Calculated properties

[r2SCAN+rVV10] InMe3 adsorbed on α-cristobalite SiO2(101) with 2.4 OSiMe3 and 2.4 OH per nm², coverage 0.61 per nm², intact (remark: distant slab atoms move, so it may depend on the cell's size; one of several forms of this termination): E_def,surf = 0.35 eV, distortion energy of the adsorbate, E_dist,ads = 0.08 eV, interaction energy of the deformed adsorbate and surface = -1.15 eV, nonlocal dispersion contribution to the adsorption energy = -0.59 eV
[rev-vdW-DF2] elementary step RhCl(PF3)2* → Rh(PF3)2* + Cl* on Cl-covered Rh(111) with 2.5 preadsorbed Cl atoms per nm², slab area 1.57 × 10⁻¹⁴ cm² per cell (remark: this method missed its lab check on clean surfaces' barriers): saddle-point energy with respect to the gaseous reactant = -3.21 eV, transition-state energy relative to that on the clean surface, both referenced to the gas phase = 0.04 eV
[r2SCAN with semicore states] InGaZnO4 (amorphous, low density, 5.53 g/cm³), In atom (bonded to 5 O at 2.05 to 2.59 Å), melt-quench model no. 8, without defects (remark: such values missed their lab check, which had only other elements; a learned potential made the glass; the sign means little, as η is near 1): ¹¹⁵In quadrupole coupling C_Q (eQV_zz/h) = 297 MHz
[PBEsol on r2SCAN geometries] tungsten disilicide (No. 139), substitutional Sb on the Si site at a stacking fault on the (110) plane, R = 1/4[1-11] (remark: not checked against measurements): ΔE_seg (site adjacent to the fault plane, nearest position, negative = segregation favored) = 0.286 eV, minimum segregation energy among sites near the fault, negative if attractive = 0.035 eV
[B3LYP-D4/C-PCM] the aqueous cleavage of the Si-O bond of Si(CH(CH3)2)(OH)2-OSiH3 (a cluster model of a low-k film or a silane's monolayer) by acid hydrolysis with H3O⁺, 3 further explicit waters, etchant at 1 mol/L, associative path (remark: this method missed its lab check; probably too high, as the hydronium must stay beside the bond): ΔG at 25 °C from the lower to the upper of the two points defining the ωB97M-V barrier = 106.5 kJ/mol
[transition-state theory on r2SCAN+rVV10] Ge(100)-2×1 with both atoms of every dimer capped by a single H, reaction Ge-H* + AlMe3 → Ge-AlMe2* + CH4 (ligand exchange on a hydrogen-ended surface), slab model with a 1.28 nm² lateral cell (remark: not checked against measurements): log10 of the reaction rate per free site in s⁻¹ from the gas at 1 Torr and 100 °C = -3.1, log10 of the reaction rate per free site in s⁻¹ from the gas at 1 Torr and 200 °C = -2.3, log10 of the reaction rate per free site in s⁻¹ from the gas at 1 Torr and 300 °C = -1.8, log10 of the reaction rate per free site in s⁻¹ from the gas at 1 Torr and 400 °C = -1.4, log10(k/s⁻¹) from the adsorbed state at 100 °C = 2.5, log10(k/s⁻¹) from the adsorbed state at 200 °C = 4.8
[transition-state theory on ωB97M-V//r2SCAN+rVV10] amorphous Si3N4 surface with 4.3 NH2 nm⁻² and 4.3 NH nm⁻², reaction N-H* + SiH3(NiPr2) → N-SiH3* + HNiPr2 (SiH3(NiPr2) = (diisopropylamino)silane), 1.16 nm² supercell, gas pressure 10 Pa (remark: r2SCAN+rVV10 missed its lab check on sticking probabilities; a lower path may exist; its edge-sharing tetrahedra may be unusually reactive; one patch of a glass that a learned potential made; the slab has a lower form): log10(net TOF / s⁻¹) at 150 °C, without competing reactions = -8.9, log10(net TOF / s⁻¹) at 250 °C, without competing reactions = -7.6, log10(net TOF / s⁻¹) at 350 °C, without competing reactions = -6.7, log10(net TOF / s⁻¹) at 450 °C, without competing reactions = -6.1
[HSE06 + one-dimensional multiphonon theory] α-Al2O3 (R-3c), Ca on Al's site, net spin 1 μB at charge 0 and 0 μB at charge -1 (remark: from an extrapolated curve; near or past the s-wave limit, so it only shows fast capture; such values missed their lab check badly, and real capture can be far faster): σ_p(T = 300 K) for direct multiphonon capture of a hole at a defect of charge -1 = 1.3e-13 cm², σ_p(T = 150 K) for direct multiphonon capture of a hole at a defect of charge -1 = 2.7e-13 cm², σ_p(T = 450 K) for direct multiphonon capture of a hole at a defect of charge -1 = 8.1e-14 cm², nonradiative hole capture coefficient at 300 K, direct multiphonon emission, for a centre initially in charge state -1 = 1e-06 cm³/s, local Arrhenius activation energy of the cross-section for capturing a hole at charge -1, near 300 K = -0.03 eV
[B2GP-PLYP-D3(BJ)//ωB97X-D3(BJ)] gas-phase dissociative ionization e⁻ + GaMe2(iPr) → GaMe2 + iPr⁺ + 2 e⁻ (remark: not checked against measurements): 0 K thermochemical threshold energy = 10.14 eV
[ωB97M-V/SMD//B3LYP-D4] reaction Si(CH3)(OSiH3)3 + H3PO4 → Si(CH3)(OSiH3)2(OP(O)(OH)2) + SiH3(OH) in aqueous solution, undissociated solutes at 1 mol L⁻¹ in pure water, no explicit solvent molecules (remark: checked against only a few measurements): reaction free energy at 25 °C = 7.2 kJ/mol, electronic energy difference ΔE_el (products minus reactants) = -2.3 kJ/mol
[r2SCAN+rVV10//rev-vdW-DF2] cubic hafnium(IV) nitride (remark: not checked against measurements): formation energy from the elements = -1.9 eV per atom
[r2SCAN + Boltzmann transport with a constant mean free path] Ni2SnP (Pnma), r2SCAN structure, axes b < c < a (remark: this method missed its lab check; so anisotropic that a polycrystal's value can lie far from the mean): apparent charge-carrier density from the modulus of the mean Hall constant at 295 K = 4.74 ×10²² cm⁻³, μ_H/λ at 295 K (mean free path λ in nm) = 0.860 cm²/Vs
[r2SCAN meta-GGA] a-InGaZnO (In:Ga:Zn = 1:1:4), In atom (bonded to 5 O and 1 H; to 5 O without the defect; 2.32 Å from the defect) at interstitial H (charge -1; as H on metal; nearest metals Ga at 1.5 Å, In at 2.3 Å, Zn at 2.5 Å, Zn at 2.5 Å and Zn at 3.1 Å) (remark: such values missed their lab check, which had only other elements; a learned potential made the glass; usually not the lowest form at this charge; includes a lasting rearrangement of the glass): ¹¹⁵In quadrupole coupling C_Q (eQV_zz/h) = -141 MHz, η_Q = 0.39
[r2SCAN+rVV10] model native oxide of Mo: a-MoO3, 4.1 OH nm⁻², reaction [C4H9O3P]H* + MoO2Cl2 → [C4H9O3P]MoO2Cl* + HCl at a full inhibitor layer of butylphosphonic acid (bound by BuPO3H2 + OH* → PC4H10O3* + H2O; 3.4 per nm²), 1.46 nm² of surface per supercell (remark: not checked against measurements; a chelated product may be lower; one patch of a glass that a learned potential made): reaction energy to the adsorbed products, relative to the separated reactants = -0.32 eV, reaction energy between isolated reactants and isolated products = -0.08 eV
[r2SCAN meta-GGA] amorphous indium gallium zinc oxide (In:Ga:Zn = 1:4:1 in atomic ratio) with interstitial hydrogen, -1 charge state, H–In bond lengths 1.86 Å and 1.99 Å, shortest H···O distance 2.59 Å (remark: a learned potential made the glass; this method's wavenumbers just missed their lab check): highest harmonic vibrational frequency of H = 1422 1/cm, Bader charge of the hydrogen atom = -0.45 e
[transition-state theory on r2SCAN+rVV10] bare tungsten(110), reaction SiMe(NMe2)3 → C7H20N3Si* + H* (by C-H scission; SiMe(NMe2)3 = tris(dimethylamino)(methyl)silane), 1.13 nm² supercell, gas pressure 10 Pa (remark: this method missed its lab check on sticking probabilities; a lower path may exist; assumes that the H is carried off; with estimated vibrations): log10(net TOF / s⁻¹) at 150 °C, without competing reactions = 4.3, log10(net TOF / s⁻¹) at 250 °C, without competing reactions = 4.2, log10(net TOF / s⁻¹) at 350 °C, without competing reactions = 4.2, log10(net TOF / s⁻¹) at 450 °C, without competing reactions = 4.2
[r2SCAN meta-GGA] Ir interstitial in a-Zr41Si11N48, atom relaxed after insertion at the largest voids, unweighted mean over sites (remark: a learned potential made the glass): Bader charge of Ir at the saddle point of the lowest-barrier hop = -1.53 e, Bader atomic volume of Ir at the saddle point of the lowest-barrier jump = 26.6 Å3, magnetic moment of Ir at the saddle point of the lowest-barrier hop = 0.0 Bohr magnetons, nearest-neighbour distance of Ir at the saddle point of the lowest-barrier hop = 2.21 Å
[r2SCAN+rVV10] NH3 on substrate-free graphene, not dissociated, surface concentration 0.77E14 cm-2: E_def,surf = 0.00 eV, distortion energy of the adsorbate, E_dist,ads = 0.00 eV, interaction energy of the deformed adsorbate and surface = -0.14 eV, nonlocal dispersion contribution to the adsorption energy = -0.08 eV, adsorption ΔZPE = 0.02 eV, maximum adsorbate vibrational wavenumber (harmonic approximation) = 3590 1/cm
[r2SCAN+rVV10] HfO2 glass, reaction Hf-O + H2O → Hf-OH + H-O of one molecule with one Hf-O bond, at one 2.21 Å bond picked as typical, with the attacked Hf bonded to 6 O, and the leaving O to 4 Hf at angles of 92°, 97° and 121° to the bond, before the molecule comes (remark: a learned potential made the glass): Bader charge on the attacked Hf atom = 2.61 e, Bader charge q(O) of the leaving atom = -1.35 e
[PBEsol ΔSCF on HSE06 geometries] SiO2 on Si3N4, N atom (bonded to 1 H at 1.01 Å and 2 Si at 1.71 to 1.75 Å; 5.1 Å from the defect's centre; 2.9 Å into the amorphous Si3N4 from the interface) at an N vacancy (charge 0; spin moment 1 μB; 5.8 Å into the amorphous Si3N4 from the interface) in a stack (remark: atoms' shifts narrowly missed their lab check; one small model of the interface; the mean of any spin-split line; atoms move off their sites): ΔE_B(N 1s) referenced to the average line position inside the a-Si3N4 layer without the defect = 0.42 eV
[r2SCAN+rVV10] Si(100) (2×1) reconstructed surface with every dimer atom capped by one Cl, reaction MoO2Cl2 → MoO2Cl2(Cl)* (in which the surface's Si-Cl bond parts, with what it took from the surface in brackets), 1.18 nm² of surface per supercell (remark: not checked against measurements): reaction energy to the adsorbed products, relative to the separated reactants = -0.51 eV
[r2SCAN+rVV10] bilayer of GaSe-type Ga2SSe (Se-Ga-Ga-S from the bottom) on H-MoTe2 sliding from AbA BaaB to AbA CbbC stacking, atomic planes listed from the bottom, A/B/C for anions, layers strained to share one in-plane unit cell (remark: not checked against measurements): interlayer binding energy (in AbA BaaB stacking) = 18.15 meV/Å², sliding barrier (out of AbA BaaB stacking) = 21.76 meV per unit cell, sliding barrier per area (out of AbA BaaB stacking) = 1.939 meV/Å², sliding barrier (out of AbA CbbC stacking) = 6.17 meV per unit cell
[r2SCAN+rVV10 on rev-vdW-DF2 geometries] (110) face of bare molybdenum, ordered monolayer of the phosphonic acid C2H7O3P (R-PO(OH)2 → RPO3H* + ½ H2, R = ethyl), coverage 4.09 molecules nm⁻², 2 per surface cell (remark: this kind of calculation missed its lab check; such changes were mostly too negative): work function shift ΔΦ on coating = -2.69 eV
[r2SCAN ΔSCF on HSE06 geometries] a-HfO2 on a-InGa3Zn2O8, O atom (bonded to 3 Ga at 1.89 to 2.21 Å and 1 In at 2.19 Å; 6.1 Å into the amorphous InGa3Zn2O8 from the interface) in a stack (remark: atoms' shifts narrowly missed their lab check; one small model of the interface): ΔBE(O 1s) vs. the amorphous InGa3Zn2O8 interior mean = 0.42 eV
[unimolecular rate theory on ωB97M(2)//PBE0-D3(BJ)] gaseous NbI3, partial pressure 10 Pa in 100 Pa of N2 (remark: the same calculation in ωB97M-V missed its lab check on main-group rates): log10 of an upper bound on the total one-step unimolecular decomposition rate in s⁻¹ at 100 °C = -25.7, log10 of an upper bound on the total one-step unimolecular decomposition rate in s⁻¹ at 200 °C = -17.7, log10 of an upper bound on the total one-step unimolecular decomposition rate in s⁻¹ at 300 °C = -12.6, log10 of an upper bound on the total one-step unimolecular decomposition rate in s⁻¹ at 400 °C = -9.1, T(k_tot,upper = 0.01 s⁻¹) for one-step unimolecular decomposition = 785 °C
[ωB97M-V//ωB97X-D3(BJ)] gaseous CrO2(OH)⁻, triplet, anion of: hydroxodioxochromium (remark: the singlet is spin-contaminated, so the true gap may differ much): electronic energy of the singlet state with respect to the triplet state = 0.22 eV
[r2SCAN ΔSCF on r2SCAN+rVV10 geometries] amorphous Ta2O5 with 4.7 OH per nm², C atom (in C2H6Al; bonded to 3 H and Al; one of 2 alike) of the adsorbed product of the step O-H* + AlMe3 → O-AlMe2* + CH4, coverage 0.79 per nm² (remark: not checked against measurements; one small patch, and a learned potential made the glass; the surface is metastable, as it has a lower form; the product may have lower forms): C 1s XPS chemical shift vs. gas-phase Al(CH3)3 (its C bonded to 3 H and Al) = -2.05 eV, initial-state component of the C 1s chemical shift with respect to C with one Al and 3 H neighbours in trimethylaluminium vapour = -1.06 eV, final-state (screening) part of the C 1s shift (relative to C bonded to 3 H and Al in gaseous AlMe3) = -0.99 eV
[r2SCAN+rVV10] monoclinic (P21/c) HfO2 with Ce on 6.25% of the cation sites, stress-free, one quasi-random Hf30Ce2O64 cell (remark: not checked against measurements): ΔE vs. Pca2_1 = -27.7 meV per formula unit
[optB88-vdW//rev-vdW-DF2] CH2CHCHCH2 on Ir(111) (remark: the same calculation in rev-vdW-DF2 missed its lab check on binding energies): G_ads (harmonic), 10 Pa, 200 °C = -0.85 eV, G_ads (harmonic), 10 Pa, 300 °C = -0.56 eV, G_ads (harmonic), 10 Pa, 400 °C = -0.27 eV
[rev-vdW-DF2] elementary step TiI4* → TiI3* + I* over the silicon-terminated (021) facet of C49-phase TiSi2 (axis convention a < c < b) (remark: the saddle has no imaginary mode on a rigid slab; the surface itself rearranges; it probably has a faster way to split): transition-state Ti–I bond length for the bond being broken = 3.59 Å, total net Bader charge of the adsorbed species in the TS geometry = -0.39 e, zero-point energy correction to the forward activation energy = -0.02 eV
[DFT-LDA] rutile-type TiO2–GeO2 superlattice with (001) interfaces, 1 and 3 cation planes in turn, stress-free, space group Cmmm, the ideal rutile cell's axes a ≤ b, single domain at 0 K and fixed strain (remark: the same calculation in r2SCAN+rVV10 missed its lab check; undoped rutile TiO2 comes out much too soft): smallest principal component of the static permittivity tensor = 18.4, median eigenvalue of the static permittivity tensor ε_s = 21.9, static relative permittivity ε_r (maximum principal value) = 28.8
[r2SCAN meta-GGA] hafnon (hafnium silicate), antisite silicon on the hafnium sublattice (Si_Hf), charge -1, C1 symmetry, atom: the defect's Si, with 3 O as neighbours: maximum eigenvalue of the atom's 3×3 on-site Hessian block (all other atoms frozen) = 21.6 eV/Å², second-largest eigenvalue of the single-atom Hessian (all other atoms frozen) = 17.0 eV/Å², smallest eigenvalue of the on-site force-constant matrix with all other atoms held fixed = 13.9 eV/Å²